Calculated properties

| compound | space group | system | theory | remark | result |
|---|---|---|---|---|---|
| outward O diffusion step at the Ti5Si3(0001) surface terminated by Si and Ti | - | weakest-bound of 5 O adatoms per supercell (10.4 atoms/nm²), from its preferred site 2.15 to 4.3 Å below the surface to its preferred subsurface site in the top 2.15 Å, others still adsorbed | RPBE + harmonic transition-state theory on rescaled rev-vdW-DF2 geometries and vibrations | not checked against measurements | lg(k/s⁻¹) at 200 °C -13.6; lg(k/s⁻¹) at 300 °C -9.0; lg(k/s⁻¹) at 400 °C -5.7 |
| free-standing (001) slab of monoclinic (P21/c) Hf0.5Zr0.5O2 with 6 cation layers | - | Hf/Zr alternating planes, 2×1 cell, bare surfaces, 2 Ga_Hf and 1 V_O per 53 Å² cell, dopants in the subsurface cation layer of the face whose vacuum level was lower before doping | one-shot HSE06 on r²SCAN+rVV10 orbitals and geometries | the same calculation in r2SCAN+rVV10 missed its lab check; includes a lasting rearrangement of the host; the doped film is only metastable with the dopants in the middle | Ga dopant segregation energy referenced to the mid-film position, negative for favorable segregation -0.316 eV per Ga |
| amorphous InGaO_x (In/Ga = 2/1) | - | O atom (bonded to 3 In; 3.03 Å from the defect) at an O vacancy (charge 0; the missing O was bonded to 2 In and 1 Ga; nearest metals In at 1.9 Å, In at 2.1 Å, Ga at 2.2 Å, In at 3.6 Å and In at 3.6 Å) | HSE06 on r²SCAN geometries | such values missed their lab check; a learned potential made the glass; it may ionize in a larger cell | nuclear quadrupole coupling constant C_Q of ¹⁷O 5.56 MHz |
| rock-salt lead(II) selenide | - | phosphorus atom occupying a lead lattice site (P_Pb) | r²SCAN+rVV10 with HSE06 band edges + a hydrogenic model with r²SCAN's band mass | spin-orbit coupling matters here, and is left out; this method missed its lab check | trap level Et − Ev (+1/0) 0.72 eV; trap depth Ec − Et (+1/0) 0.00 eV |
| wurtzite gallium(III) nitride | - | arsenic–beryllium complex (As_N–Be_Ga), charge 0, spin 1/2, about Cs symmetry, nucleus: Ga with 3 N at 1.92 to 1.94 Å and 1 As at 2.30 Å, 2.3 Å from the atom with the most spin, mean of 2 alike | r²SCAN on HSE06 geometries | - | ⁶⁹Ga quadrupole coupling constant 8.65 MHz; integrated spin magnetization in the atom's Voronoi volume 0.016 electrons |
| interstitial O near the interface of monoclinic HfO2(001) on amorphous SiO2 | - | 5.5 Å into the amorphous SiO2 from interface 1, bonded to 1 O at charge +2, bonded to 2 Si at charge -2 | HSE06 | one site in one model; a metastable level; includes a wider rearrangement of the stack; the defect moves or rebonds away from this site; its depth differs with its charge; this method missed its lab check; includes rebonding | vertical trap level, charge -1 to 0, above the monoclinic HfO2 valence band edge 0.33 eV; energy gained by relaxing the defect in charge state 0 from the geometry of charge state -1 3.10 eV; mass-weighted atomic displacement on charge capture or emission, ΔQ (0/-1) 18.8 amu^½ Å |
| single W adatom on the Cu(111) surface whose outermost layer is one-quarter Mg | - | - | RPBE | not checked against measurements; functionals disagree on its spin; the added element's arrangement is assumed | lowest hopping diffusion barrier 0.774 eV; surface exchange barrier 0.516 eV |
| otherwise uncovered (110) surface of AlAs | - | reaction AsH3(g) + CH3* → AsH2* + CH4(g) (exchange with a surface group; the molecule's H atom bonds to the surface group's C atom, and the rest of the molecule stays on the surface) at a surface Al atom, neighbouring As site occupied by H, cell area 1.36 nm² | rev-vdW-DF2//r²SCAN+rVV10 | not checked against measurements | transition-state energy relative to the adsorbed state 0.89 eV; transition-state energy relative to the separated reactants 0.15 eV; reverse barrier height with respect to the products in their adsorbed state 1.08 eV |
| hydroxylated hexagonal La2O3(0001), with 10.0 OH per nm² | - | reaction O-H* + ZrCl4 → O-ZrCl3* + HCl (first ligand exchange), 1.20 nm² cell | r²SCAN+rVV10 | not checked against measurements; a more strongly bound state lies off this path; other bonds change too | reactant adsorption energy (negative if bound) -3.68 eV |
| a-In–Ga–Zn–O with cation ratio In:Ga:Zn = 1:2:1 | - | O atom (bonded to 3 In at 2.04 to 2.07 Å), pristine, quenched model 8 | HSE06 on r²SCAN geometries | such values missed their lab check; a learned potential made the glass | nuclear quadrupole coupling constant C_Q of ¹⁷O 4.04 MHz |
| zinc-blende ZnS | F-43m | Bi on S's site | HSE06 | spin-orbit coupling matters here, and is left out; the host's gap may be too narrow; not checked against measurements | trap level Et − Ev (+2/+1) 0.53 eV; trap depth Ec − Et (+2/+1) 2.85 eV; trap level Et − Ev (+1/0) 1.16 eV; trap depth Ec − Et (+1/0) 2.22 eV; trap level Et − Ev (0/−1) 1.79 eV; trap depth Ec − Et (0/−1) 1.58 eV |
| β-gallia | C2/m, #12 | beryllium–zirconium complex (Be_Ga–Zr_Ga), charge state 0, on 4-fold and 6-fold coordinated Ga sites, C1 symmetry | PBEsol at r²SCAN's lattice | - | average Be–O bond length over 2 bonds to the defect Be 1.653 angstrom |
| a 6-atom Bi cluster on monolayer MoTe2 | - | lowest form found, unreacted with the surface | r²SCAN+rVV10 | this method missed its lab check | Eb = [n E_adatom/slab − E_cluster/slab − (n − 1) E_slab]/n 1.74 eV; ΔE for detaching one adatom to infinite separation on the surface 2.12 eV; binding energy per atom relative to free atoms (positive = bound) 2.11 eV; E_frag (4 + 2 atoms, fragments adsorbed) 1.44 eV; E_frag (3 + 3 atoms, fragments adsorbed) 2.29 eV |
| rearranged form of amorphous Si3N4 with NH2 and NH, then modified (added HCl: 3.4 per nm²) | - | recoil ejection of SiCl(NH2) from the surface, kick along the outward normal to the group SiCl(NH2) as a whole, which has 2 Si-N bonds to the surface and whose Si lies 1.89 Å below the highest atom, 1.16 nm² cell at 0 K, one trajectory after a recoil of 17.62 eV | r²SCAN molecular dynamics | a learned potential made the glass | strongest force attracting the SiCl(NH2) species back towards the surface 8.13 eV/Å; outward normal displacement Δz of SiCl(NH2) at the force maximum 0.850 angstrom; angle between the SiCl(NH2) velocity and the surface normal at the moment of escape 13 °; translational kinetic energy of SiCl(NH2) parallel to the surface at the moment of escape 0.17 eV; internal kinetic energy of SiCl(NH2) at the moment of escape 1.78 eV; total kinetic energy of the slab atoms at the moment the SiCl(NH2) comes clear 2.64 eV |
| α-aluminium oxide | - | yttrium–zinc complex (Y_Al–Zn_Al), charge 0, spin 1/2, about C1 symmetry, nucleus: Al with 6 O at 1.85 to 1.96 Å, 1.92 Å from the atom with the most spin | PBEsol on HSE06 geometries | the isotropic part lacks core polarization | isotropic component of the aluminum-27 hyperfine interaction -13.1 MHz; axial part b of the aluminum-27 hyperfine interaction (A∥ = A_iso + 2b) 0.97 MHz |
| amorphous InZnO_x (In/Zn = 5/1) | - | Zn atom (neighbours O at 1.93, 1.99, 2.01 and 2.05 Å; nearest metal In at 3.07 Å), pristine, quenched model 7 | LAK ΔSCF on r²SCAN geometries | not checked against measurements; a learned potential made the glass | XPS chemical shift ΔEb of the Zn 2p level relative to its mean in the defect-free film 0.21 eV |
| amorphous GaZnO_x (Ga/Zn = 5/1) | - | H atom (of a hydroxyl; nearest O at 1.089 and 1.32 Å; its O has Ga at 1.82 Å (which has 4 O), Ga at 1.85 Å (4 O)) at an O vacancy with two H 2.7 and 4.2 Å away (charge +2; as one H on metal and a hydroxyl; the missing O was bonded to 3 Ga; the metals nearest to the vacant site are Ga at 2.0 Å, Ga at 2.1 Å, Ga at 2.4 Å, Ga at 2.8 Å and Ga at 3.4 Å) | r2SCAN | such values missed their lab check, which had only other elements; a learned potential made the glass | ²H quadrupole coupling C_Q (eQV_zz/h) 0.075 MHz; asymmetry ηQ of the quadrupole coupling tensor 0.33 |
| vapor-phase conversion of RhH(PF3)3 and N2O to RhH(O)(PF3)3 and N2 via oxygen transfer | - | - | ωB97M-V//ωB97X-D3(BJ) | - | singlet-path transmission coefficient κ (Eckart tunneling, highest TS, 100 °C) 1.4; singlet-path transmission coefficient κ (Eckart tunneling, highest TS, 200 °C) 1.3; singlet-path transmission coefficient κ (Eckart tunneling, highest TS, 300 °C) 1.2; singlet-path transmission coefficient κ (Eckart tunneling, highest TS, 400 °C) 1.1 |
| Ni(tmeda)Cl2(ads) + AlI2(ads) → Ni(tmeda)Cl(ads) + AlClI2(ads) on NiAl(100) with Al termination | - | tmeda: tetramethylethylenediamine | harmonic transition-state theory on RPBE//rev-vdW-DF2 | an adsorbate has partly split; the barrier may be far too high, as the path may not begin at the reactant's lowest pose; only an estimate, as no saddle converged; further bonds break past the saddle | log10 of the forward rate constant in s⁻¹ at 200 °C, per site at unit coverages 6.0; log10 of the forward rate constant in s⁻¹ at 300 °C, per site at unit coverages 7.3; log10 of the forward rate constant in s⁻¹ at 400 °C, per site at unit coverages 8.2 |
| tetragonal strontium titanium oxide | I4/mcm, #140 | vanadium atom occupying a titanium lattice site, total magnetic moment 0 μB for q = +1 and 1 μB for q = 0 | HSE06 + one-dimensional multiphonon theory | the carrier changes its orbital on the way; depends on the cell's size; may include a distortion of the host itself; such values missed their lab check badly, and real capture can be far faster | σp (direct multiphonon, 300 K, q = 0) 4.9e-18 cm²; σp (direct multiphonon, 150 K, q = 0) 2.9e-18 cm²; σp (direct multiphonon, 450 K, q = 0) 9e-18 cm²; Cp (300 K, direct multiphonon capture, defect charge q = 0 before capture) 3.2e-11 cm³/s; Ea(σp) near 300 K, q = 0 before capture 0.03 eV |
| rutile TiO2 | P42/mnm | Mo on Ti's site, charge +1, spin 1/2, about Cs symmetry, nucleus: O with 3 Ti at 1.95 Å, 5.44 Å from the atom with the most spin, mean of 2 alike | r²SCAN on HSE06 geometries | its structure isn't quite that of the measured centre | nuclear quadrupole coupling constant of ¹⁷O 1.31 MHz; integrated spin magnetization in the atom's Voronoi volume 0.000 electrons |
| Ir thermal ALD on Ir(211) with Ir(C2H4)2(acac) as precursor and N2H4 as co-reactant | - | doses: 10 Pa for 2 s then 100 Pa for 10 s, with 5 s purges, acac: acetylacetonate | a mean-field microkinetic model on RPBE//rev-vdW-DF2 (worse than guessing on published processes) | this model missed its lab check; every site acts as a step edge in the model; the model has no sink for the precursor's carbon, so any that stays limits growth; no growth of Ir, with solid C favoured; that may be false, as this functional puts deposition too far uphill | net Ir deposition per ALD cycle at 100 °C 0.015 atoms/nm²; net Ir deposition per ALD cycle at 200 °C 0.026 atoms/nm² |
| SiH2I2* → SiH2I* + I* on CsCl-type RuSi(110), Ru/Si termination, 6.2 CO per nm² precoverage | - | 0.97 nm² surface supercell | optB88-vdW//rev-vdW-DF2 | the same calculation in rev-vdW-DF2 missed its lab check on clean surfaces' barriers; it may split as it lands; the saddle has no imaginary mode on a rigid slab | intrinsic activation energy of the surface step, from the adsorbed reactant 1.22 eV |
| gas-phase dissociative electron attachment e⁻ + WCp(CO) → WCp⁻ + CO | - | - | CCSD(T)//ωB97X-D3(BJ) | not checked against measurements; a ground state's spin is unsure | reaction threshold energy from thermochemistry at 0 K 1.17 eV |